DFT results

1. KTb2CuS4 in Cmcm, at 300 K: r²SCAN cubic-to-harmonic force ratio in percent at classical thermal displacements 20, percent of heat-carrying phonon scattering due to four-phonon processes 14, 100 × κ_C/(κ_P + κ_C) 5
2. Zn4SeS3 in P-43m, no. 215: r²SCAN elastic tensor component C11 103 GPa, elastic tensor component C12 61.1 GPa, elastic tensor component C44 47.5 GPa
3. hexagonal TmH3 in P-3c1, no. 165: r²SCAN (remark: has imaginary modes; may be too low, without LO-TO splitting) phonon cutoff frequency 1478 cm⁻¹
4. Li8N2Se in I41md, no. 109, hole transport: r²SCAN + SOC (remark: The holes are so heavy that they may hop rather than move in bands, which the calculation assumes) peak thermoelectric power factor per relaxation time at 300 K 21 ×10¹⁰ W/(m K² s), peak thermoelectric power factor per relaxation time at 600 K 24 ×10¹⁰ W/(m K² s), peak thermoelectric power factor per relaxation time at 900 K 23 ×10¹⁰ W/(m K² s)